First-principles data

Crystal & Symmetry & Case & Theory & Remark & Surface energy [J/m2] & experimental value \\
\hline
Mn1 Ni1 Sn1(331) slab & #216 & - & DFT (r2SCAN) & - & 1.34 & - \\
Lu3YC3 & R3c & (10-10) surface & DFT (r2SCAN) & may be polar & 1.67 & - \\
Cs2Li2HfO4 & Cmce & (021) surface & DFT (r2SCAN) & - & 0.43 & - \\
Ge3 Nd2 Zn6(21-31) slab & #189 & - & DFT (r2SCAN) & - & 1.11 & - \\
Ce1 Hf3 O8(102) slab & #2 & - & DFT (r2SCAN) & - & 1.26 & - \\
Be6SnTe8 & P-42m & (001) surface & r2SCAN+rVV10 & - & 0.46 & - \\
Bi2 O6 Sr1(0001) slab & #162 & - & r2SCAN+rVV10 & perhaps lowered by a distortion & 1.61 & - \\
C9 Mg1 Si9(11-20) slab & #156 & - & DFT (PBEsol) & - & 3.01 & - \\
Fe17 Ga8 Mn1 Ta6(112) slab & #107 & - & DFT (r2SCAN) & - & 2.18 & - \\
nickel(II) dichromate(21-30) slab & #176 & - & r2SCAN+U & - & 0.38 & - \\
Al1 Cu1 Mg2 S4(110) slab & #31 & - & DFT (r2SCAN) & - & 0.50 & - \\
half-Heusler LiMgSb(211) slab & #216 & - & r2SCAN+rVV10 & - & 0.81 & - \\
cubic double perovskite Ba2ScTaO6(211) slab & - & - & DFT (r2SCAN) & - & 1.46 & - \\
dry ice (carbon dioxide) & - & (210) slab & r2SCAN+rVV10 & - & 0.15 & - \\
Rb2 S4 Sc1 Y1(01-15) slab & #166 & - & DFT (r2SCAN) & - & 0.44 & - \\
B6 Nb5 Ni2 Tc1(113) slab & #8 & nonmagnetic calculation & DFT (r2SCAN) & - & 2.97 & - \\
Co3 Ge4 Si3(332) slab & #229 & nonmagnetic calculation & DFT (r2SCAN) & - & 1.10 & - \\
Au4 Sc1 Ti1(111) slab & #123 & - & DFT (r2SCAN) & - & 1.39 & - \\
Hg1 Mg1 P4 Sn2(001) slab & #82 & - & r2SCAN+rVV10 & - & 0.85 & - \\
Mo1 Nb2 Se1(001) slab & #129 & - & DFT (r2SCAN) & - & 0.08 & - \\
6H-gallium monoarsenide(11-21) slab & #186 & - & r2SCAN+rVV10 & - & 0.92 & GaAs (zinc-blende, F-43m): surface energy 0.86 J/m² ((110) face) \\
IrBO3 & P63/m & (11-21) surface & DFT (r2SCAN) & - & 1.20 & - \\
CoScTe & F-43m & (110) surface, no spin & DFT (PBEsol) & - & 1.37 & - \\
SiCF8 & P-43m & (100) surface & r2SCAN+rVV10 & - & 0.08 & - \\